Computed values

Experiment gives AgGaTe2 (I-42d) a static permittivity of 15 (in the basal plane, 300 K). Calculations on AgGaTe2 (silver gallium telluride) in I-42d with r2SCAN yield a static dielectric constant of 12.

With r²SCAN+rVV10, we obtain for InAlSb2 in P-4m2 a static dielectric constant of 14.

Calculations on LaO3 in Cmcm with r²SCAN, with PBEsol's ε∞ yield a static dielectric constant of 22.

With HSE06+D3, we obtain for Ga2SiTe in I-42d a static dielectric constant of 13.

With r²SCAN, with HSE06's ε∞, we obtain for PbVO3 in P4mm a static dielectric constant of 16.

As measured, GaNdO3 (Pnma) has a static permittivity of 23 (300 K, at 10 GHz). Calculations on perovskite GaNdO3 with r²SCANh yield a static dielectric constant of 20.

With r²SCAN, with HSE06's ε∞, we obtain for VO (vanadium oxide) in Pmmn a static dielectric constant of 11.

Calculations on TiV15O24 (titanium vanadium oxide) in P1 with PBEsol+U yield a static dielectric constant of 26.

Calculations on Sc2ZrO5 (scandium zirconium oxide) in Pnma with r2SCAN yield a static dielectric constant of 31.

With PBE0, we obtain for Cd2K2Si2O7 in C2221 a static dielectric constant of 7.

With r²SCANh, we obtain for TmAgS2 (thulium silver sulfide) in I41md a static dielectric constant of 19.

Calculations on Ba3Mo2O7 in I4/mmm with r²SCAN+U, with HSE06's ε∞ yield a static dielectric constant of 20.